| Crystal | Space group | System | Functional | Remark | Dissolution enthalpy under solute-saturated conditions [eV] | Change in volume on solute incorporation [Å³ per solute atom] | Magnetic moment of the solute atom [Bohr magnetons] |
|---|---|---|---|---|---|---|---|
| trigonal PdTe$_2$ (palladium ditelluride) | P-3m1 | dilute limit of Mn doping | r2SCAN+rVV10 | it replaces Pd | 0.23 | -0.1 | 3.8 |